Computed values

ZnMoNb2 (P4/mmm, no. 123) by PBEsol -> lowest optical phonon at the zone centre (negative if imaginary) 139.6 cm⁻¹, resistivity from phonons at 300 K (in the basal plane) 15.21 μΩ cm, resistivity from phonons at 300 K (along c) 20.54 μΩ cm, electron-phonon coupling constant λ 0.290, electrons' mean free path at 300 K 9.291 nm